According to N12, the (311) surface of c-silicon (H-terminated 9.8 Å slab) has a surface energy γ relative to the bulk crystal and gas-phase H$_2$ of 0.496 J/m².